Calculated properties

Formula	Case	Theory	Wiberg bond order between the central Si and the leaving Sb	IAO atomic charge at the Si centre [e]	q_IAO(leaving Sb) [e]	Wiberg bond index (WBI) for the incipient Si–O bond
the first transition state in the aqueous cleavage of the Si-Sb bond of SiH2(OH)-SbH2 (a cluster model of antimony-doped silicon) by OH⁻	3 further explicit waters, etchant at 1 mol/L, associative path; at this point: Si-O forms	ωB97M-V/SMD//B3LYP-D4	0.96	0.87	0.15	0.12